Computed values

tetragonal GaAl2AsSb2 [No. 119], Sn atom occupying a Ga lattice site, 1 in every 5 substituted by HSE06 (remark: doubtful: it includes the strain energy of another functional's geometry) -> substitution energy 1.54 eV
hexagonal Sc3Zn4Si2 [No. 189] by PBEsol -> atomic volume 16.0 A^3/atom
orthorhombic Ba3SrO8 [No. 71] by r²SCAN (remark: doubtful: the cell and its end members may not have kept one structure) -> mixing energy relative to BaO2 and SrO2 in the I4/mmm structure 14.16 meV/atom
triclinic Ti2Pt3S5Se5 [No. 1], Bi atom occupying a Ti lattice site (next to 3 S and 3 Se), 1 in every 4 substituted by r²SCAN+D3(BJ) -> lattice constant a 3.637 Å, cell length b 8.286 Å, length of lattice vector c 11.20 Å, average bond length at the dopant site (6 nearest neighbors) 2.744 Å, change in cell volume per atom 2.299 %